DFT results

We ran DD-PBE0 on the point defect Ti_Sb in ScNa2SbTe4 (P2/m) (1 out of 4) and found that its total spin magnetic moment of the cell is 1 μ_B and its maximum site-projected spin moment is 0.883 μ_B. When the point defect Cu_i^{0} in Sc2Ba2O5 (Ima2) (relative to the pure elements, supercell of 36 atoms) is calculated with r2SCAN+D3(BJ), the defect formation enthalpy ΔHf is 3.00 eV. When a (010)-oriented surface of AlSr2GeP (P2_1/m) (t_film = 8.5 Å) is calculated with DFT-LDA, the electron affinity (EA) is 2.35 eV. We ran SOGGA on Lu substituting for Sc in ScZrSnC (P-3m1) (1 in 8) (remark: doubtful: it includes the strain energy of another functional's geometry) and found that its energy of substitution is 0.25 eV. We ran MS-PBEl on a (110)-oriented surface of Al2FeRu (Fm-3m) (t_film = 8.3 Å) and found that its calculated band gap is 0.00 eV. When the (0001) surface of AcAt3 (P63/m) (9.8 Å film) is calculated with DFT (PBEsol), the valence band maximum below the vacuum level is 5.56 eV. When a (110)-oriented surface of USeTe (Pnma) (t_film = 5.5 Å) is calculated with PET-OMat-S (machine-learned potential), the specific surface energy is 0.45 J/m². When a (11-20)-oriented surface of SnAuPdSb (P3m1) (t_film = 6.3 Å) is calculated with r2SCAN meta-GGA, the specific surface energy is 0.80 J/m².